{"formula": "monoclinic Ag6Sn3Ge3Si4P12(101) surface", "sg": "Cm", "xc": "r²SCAN+rVV10", "remark": "may be polar", "surface energy σ [J m-2]": 1.03}
{"formula": "LaTh2CuAs4", "sg": "I-42d", "case": "(310) surface", "xc": "r2SCAN", "surface energy σ [J m-2]": 1.16}
{"formula": "monoclinic Ca3WO6(110) surface", "sg": "Pc", "xc": "r²SCAN+U", "surface energy σ [J m-2]": 1.15}
{"formula": "tetragonal La2NdGa3Al2O12(101) surface", "sg": "I41/acd", "xc": "r2SCAN", "remark": "may be polar", "surface energy σ [J m-2]": 1.69}